formula & symmetry & system & method & remark & result & experiment \\
\hline
tetragonal LaSn$_2$Pb & P4/mmm & - & PBE & - & N(E) within ~0.4 eV of E$_F$ 0.578 states/eV per atom; Voigt–Reuss–Hill shear modulus 24.58 GPa; modulus of elasticity (Hill average) 63.63 GPa; maximum zone-centre phonon frequency ω$_{max}$ of the modelled cell 129.2 cm^-1; ΔE$_{mix}$ vs. Pm-3m LaPb$_3$ and Pm-3m LaSn$_3$ 6.314 meV/atom; ν (Hill average) 0.295 & - \\
rutile MoO2 & P42/mnm & (001) surface, 8.0 Å film & PBEsol & doubtful: a missing or small moment may come from starting with too little spin, or none & N(E) within ~0.2 eV of E$_F$ 0.582 states/eV per atom & - \\
PbSnSeTe & R3m & (11-20) surface, 8.8 Å film & LDA & - & calculated bandgap energy 0.70 eV & - \\
trigonal Al$_3$Sb$_2$As & P3m1 & substitutional Sn on the Al site (Sn$_{\mathrm{Al}}$) (next to 1 As and 3 Sb), 1 out of 12 & PBE & - & substitution energy 1.14 eV & - \\
hexagonal zirconium monosulfide (ZrS) & P6$_3$/mmc & (10-10) slab, thickness t = 5.8 Å & r2SCAN+SOC & doubtful: it includes the strain energy of another functional's geometry & specific surface energy 1.05 J/m² & - \\
Nb2CN & Imm2 & (100) surface, 7.4 Å film & r²SCAN & - & N(E) within ~0.2 eV of E$_F$ 0.654 states/eV per atom & - \\
trigonal InGaS$_2$ & P-3m1 & two-dimensional (2D) nanosheet, 3-layer slab & HSEsol & - & calculated bandgap energy 2.17 eV & - \\
tetragonal InLiO(110) surface & P4/mmm & thickness t = 8.3 Å & MACE-MPA-0 (machine-learned potential) & - & specific surface energy 0.57 J/m² & - \\
orthorhombic SnGe(001) surface & Pmma & d$_{slab}$ = 6.3 Å, hydrogen termination & r²SCAN & - & E$_{vac}$ − E$_{VBM}$ 5.10 eV & - \\
orthorhombic RuPdGe$_2$ & Pmn2$_1$ & - & r²SCAN & - & unit-cell parameter a 3.233 Å; b 5.753 Å; lattice constant c 6.577 Å; mass per unit volume 9.576 g/cc; mean distance to the closest neighbouring atom 2.476 Å; shortest interatomic distance d$_{min}$ 2.454 Å & - \\
HfSiC2 & R3m & (11-20) surface, 9.8 Å film & r²SCAN & - & specific surface energy 1.54 J/m² & - \\
hexagonal Ta$_2$NbC$_3$ & P-6m2 & neutral Ta vacancy (V$_{\mathrm{Ta}}$) (site 1 of 3), 36-atom simulation cell, with respect to the elemental phases & r²SCAN & doubtful & energy of formation 4.15 eV & - \\
orthorhombic platinum silicide & Pnma & neutral Pt vacancy (V$_{\mathrm{Pt}}$), 32-atom simulation cell, Pt-rich chemical potentials & PBE & doubtful: it includes the strain energy of another functional's geometry & energy of formation 1.41 eV & - \\
trigonal In$_5$AlN$_6$ & P3m1 & - & PBE & - & calculated gap between the highest occupied and lowest unoccupied levels 0.079 eV & - \\
Sc2AlGa3 & R-3m & - & PET-OMAD-S (machine-learned potential) & - & bulk modulus B 84 GPa & - \\
beta-cristobalite SiO2 & I-42d & - & PBEsol & - & static dielectric constant ε$_0$ 3.9 & SiO2 (amorphous): static permittivity 3.9 (298 K) \\